Calculated properties

r²SCAN+rVV10 predicts that Nb_4/W2N(001), tetragonal β-Mo2N prototype, unterminated (lowest form found, unreacted with the surface) (remark: this method missed its lab check; rests on an intact structure that is metastable against reacting with the surface; the program warned about an electronic state; the slab's magnetism may be an artefact; the surface is metastable, as it has a lower form) has a binding energy per atom against isolated adatoms (positive if bound) of 0.66 eV, an energy to detach one atom as an isolated adatom of 1.32 eV, an energy per atom relative to the bulk metal of 0.47 eV, a binding energy per atom against free atoms (positive if bound) of 6.29 eV and an energy to split into adsorbed clusters of 2 and 2 atoms of 1.87 eV.
r²SCAN+rVV10 predicts that Sb_4 cluster adsorbed on Al(111) (lowest form found, unreacted with the surface) (remark: this method missed its lab check) has a binding energy per atom against isolated adatoms (positive if bound) of -0.22 eV, an energy to detach one atom as an isolated adatom of -0.35 eV, a binding energy per atom against free atoms (positive if bound) of 3.05 eV and an energy to split into adsorbed clusters of 2 and 2 atoms of -0.22 eV.